DFT results

* Cd2AlGa3S8 [C2]: WC electron band mass 0.22 m0
* orthorhombic In<sub>2</sub>AlAs<sub>2</sub>Sb(010) surface [Imm2, no. 44], 8.6 Å film: PBE+D3 CBM depth below vacuum 3.79 eV
* antifluorite Li2S [Fm-3m]: LDA theoretical E<sub>gap</sub> 3.17 eV
* 4H-PbI2 [P63mc], Bi substituting for Pb, 1 in 8: PET-OMat-S+D3(BJ) (machine-learned potential) substitution energy E<sub>sub</sub> 1.42 eV
* orthorhombic ordered Si<sub>0.5</sub>Ge<sub>0.5</sub> [Imm2, no. 44], indium substituting for silicon (site 1 of 3), 1 in 15: PET-MAD-S 1.6 (machine-learned potential) substitution energy E<sub>sub</sub> 0.61 eV
* Fe2AlO4 spinel [Fd-3m]: PBE+U magnetic moment 1.29 μB per atom
* monoclinic InTeI [P2<sub>1</sub>/c, no. 14], sheet, 1 layer: r2SCAN+D3(BJ) CBM depth below vacuum 4.04 eV
* monoclinic ordered Ge<sub>0.25</sub>Si<sub>0.75</sub>O<sub>2</sub> [C2/m, no. 12], neutral vacant silicon site (site 1 of 2), 36-atom cell: PBE (remark: doubtful: the moment doesn't fit the electron count, so bands are partly filled on this k-mesh) net spin magnetic moment per cell 3.471 Bohr magnetons, maximum local spin moment 0.395 Bohr magnetons